r2SCAN + spin-orbit coupling run on Sc-Ta-Fe compound ScTaFe4 in F-43m, no. 216 finished: orbital moments (spins along a, Sc) = -0.009 μB, orbital moments (spins along a, Ta) = -0.035 μB, orbital moments (spins along a, Fe) = 0.047 μB
DFT (r2SCAN) run on KYCu2P2 in P-3m1 finished: absorption of a small sphere in water (400 to 700 nm) = 12 μm²/μm³, absorption of a small sphere in water (700 to 1350 nm) = 0.72 μm²/μm³